Calculated properties

When AuAlS2 in Pccm is calculated with r2SCAN+rVV10, the bulk-to-shear modulus ratio is 1.66, the vl is 3.14 km/s, the transverse sound velocity is 1.81 km/s, the average sound velocity is 2.01 km/s, the characteristic Debye temperature Θ is 214 K and the κph,min is 0.48 W/mK.